Simulation summary

With r2SCAN, we obtain for HgCo(SCN)$_4$ (mercury(II) tetrathiocyanatocobaltate(II)) (space group #82) a principal EFG component V$_{zz}$ at the Hg site of 8.88 ×10²¹ V/m², an EFG asymmetry (Hg) of 0.00, a magnitude of e²qQ/h at the Hg site of 83.1 MHz and a highest Hg NQR frequency of 41.5 MHz.

Calculations on Zr$_3$Fe$_2$Ir intermetallic (space group #123) with r2SCAN + spin-orbit coupling yield an orbital magnetic moment of iron with spins along c of 0.038 Bohr magnetons, an orbital magnetic moment of iridium with spins along c of 0.007 Bohr magnetons, an iron orbital moment m$_{orb}$ for S ∥ a of 0.036 Bohr magnetons and an iridium orbital moment m$_{orb}$ for S ∥ a of 0.027 Bohr magnetons.

Calculations on the 197Au Mössbauer spectrum of Hf2Au2In (space group P42/mnm) with r2SCAN yield a quadrupole splitting ΔE$_Q$ of Au of 1.55 mm/s, a principal EFG component V$_{zz}$ at the Au site of 13.8 ×10²¹ V/m² and an EFG asymmetry (Au) of 0.59.

Calculations on interstitial C in amorphous SrTiO3 with HSE06 (remark: this method missed its lab check; a learned potential made the glass; only 3 of 6 sites gave a value) yield a standard deviation over sites of the vertical charge transition level above the VBM, charge +1 to 0 of 0.20 eV.

With r2SCAN+U, we obtain for AgMoS$_2$O$_8$ (space group #12) a magnetic moment per atom of 0.00 Bohr magnetons per atom.

With HSE06 + spin-orbit coupling, we obtain for hole-type charge carriers in yttrium tungsten boride Y$_3$WB$_7$ (space group #63) a thermoelectric power at 600 K and a carrier density of 1e+20 cm⁻³ of -7 μV K⁻¹.

Calculations on a Ta-on-Bi antisite ($\mathrm{Ta_{Bi}}$) in bismuth tantalum oxide BiTa$_7$O$_{19}$ (space group #188) (at the chemical potential limit most favorable to the defect) with r2SCAN with HSE06 band edges yield a formation energy with the Fermi level at midgap of 0.70 eV.

With r2SCAN+rVV10, we obtain for Ba$_3$NS (space group #15) a m(N) of -0.01 Bohr magnetons.

Calculations on the barium magnesium phosphide Ba$_2$Mg$_2$P$_3$ (space group #12) with HSE06 + spin-orbit coupling yield a thermoelectric power of the undoped crystal along its second-best conducting axis at 900 K of 7 μV K⁻¹.

Calculations on the barium tin phosphide Ba$_6$Sn$_2$P (space group #14) with r2SCAN yield a magnetic moment per atom of 0.00 Bohr magnetons per atom.

Calculations on chalcopyrite CaGeN$_2$ (110)/orthorhombic BiF$_3$ (101) with r2SCAN+rVV10 with HSE06 band edges (remark: this method missed its lab check) yield a conduction band offset of CaGeN$_2$ with respect to BiF$_3$ of 1.88 eV.

With r2SCAN, we obtain for Sr$_5$Pd$_2$Au$_2$ intermetallic (space group #64) a principal EFG component V$_{zz}$ at the Au site of -1.60 ×10²¹ V/m² and an EFG asymmetry (Au) of 0.21.

Calculations on Pt$_5$Au intermetallic (space group #123) with r2SCAN yield an elastic anisotropy (universal index) of 0.60.

With r2SCAN, we obtain for Y$_4$IrAl$_3$ intermetallic (space group #25) a principal EFG component V$_{zz}$ at the Ir site of 22.6 ×10²¹ V/m², an EFG asymmetry (Ir) of 0.78, a magnitude of e²qQ/h at the Ir site of 446 MHz and a highest Ir NQR frequency of 245 MHz.

With r2SCAN, we obtain for the nickel vanadium telluride NiVTe (space group #164) a Weiss temperature of -415 K.

Calculations on MnZnSeS (space group #160) with r2SCAN yield a one-dimensional r.m.s. amplitude of vibration of zinc atoms at 0 K of 0.049 Å, a one-dimensional r.m.s. amplitude of vibration of manganese atoms at 0 K of 0.051 Å, a one-dimensional r.m.s. amplitude of vibration of selenium atoms at 0 K of 0.043 Å and a one-dimensional r.m.s. amplitude of vibration of sulfur atoms at 0 K of 0.053 Å.